{"formula": "CoPt7", "sg": "Fm-3m, no. 225", "xc": "r²SCAN", "formation energy [eV/atom]": -0.1}
{"formula": "RbNpPo2", "sg": "R-3m, no. 166", "xc": "r2SCAN+rVV10 shifted to the HSE06 gap", "static index of refraction (electronic only)": 2.67, "high-frequency relative permittivity": 7.12, "n at 589 nm": 3.07, "long-wavelength birefringence": 0.383, "birefringence at 589 nm": 0.594, "lowest photon energy with direct absorption coefficient α_dir ≥ 1 μm⁻¹ [eV]": 1.65}
{"formula": "K2PaPuSe4", "sg": "P2/m, no. 10", "xc": "r2SCAN+rVV10", "size of the spin moment per protactinium atom with spin-orbit interaction included [μ_B]": 1.15, "size of the spin moment per plutonium atom with spin-orbit interaction included [μ_B]": 4.87, "spin contribution to the total magnetic moment with SOC [μB per formula unit]": 6.76}
{"formula": "NaLaEuF6", "sg": "P3, no. 143", "xc": "r²SCAN", "shortest Na–F distance [Å]": 2.34, "shortest La–F distance [Å]": 2.41, "shortest Eu–F distance [Å]": 2.48}
{"formula": "Mg2Pd3Si2", "sg": "R3m", "xc": "r²SCAN", "ε′(633 nm)": -11, "imaginary part of the dielectric constant at a wavelength of 633 nm": 8.8}
{"formula": "Y2MgIr4Si3", "sg": "P-4m2, no. 115", "xc": "r²SCAN", "elastic shear modulus [GPa]": 51.9, "modulus of elasticity [GPa]": 141, "Poisson ratio": 0.36, "crystallographic density D_x [g cm⁻³]": 10.3, "B [GPa]": 170, "universal elastic anisotropy index": 0.71}
{"formula": "C8H9NOS", "sg": "P-1, no. 2", "xc": "r2SCAN+rVV10", "elastic shear modulus [GPa]": 6.4, "modulus of elasticity [GPa]": 16.4, "Poisson ratio": 0.27, "crystallographic density D_x [g cm⁻³]": 1.45, "B [GPa]": 11.3, "universal elastic anisotropy index": 1.9}
{"formula": "AgCuIn2Te2Se2", "sg": "C2, no. 5", "xc": "HSE", "computed direct band gap [eV]": 0.78, "computed band gap with SOC [eV]": 0.61, "computed minimum direct band gap with spin-orbit coupling [eV]": 0.61}
{"formula": "La2GaAl2Si", "sg": "P-6m2, no. 187", "xc": "r²SCAN", "elastic shear modulus [GPa]": 57.8, "modulus of elasticity [GPa]": 138, "Poisson ratio": 0.19, "crystallographic density D_x [g cm⁻³]": 4.98, "B [GPa]": 73.1, "universal elastic anisotropy index": 0.20}
{"formula": "K2NpF6", "sg": "Immm, no. 71", "xc": "r²SCAN", "electron DOS effective mass [m_e]": 17, "effective density of states in the conduction band at 300 K [cm^-3]": 1.8e+21, "E(next same-spin CB) − E(lowest CB) [eV]": 0.00, "absolute energy difference between the majority- and minority-spin conduction band edges [eV]": 0.85, "hole mass [m_e]": 34, "valence band DOS mass [m_e]": 15}
{"formula": "CsKCd2As2", "sg": "P4mm, no. 99", "xc": "HSE", "computed E_gap [eV]": 0.8}
{"formula": "FeNiGa2", "sg": "P4/mmm", "xc": "r²SCAN", "avg. spin mag. moment per Fe (own + induced) [μ_B]": 2.32}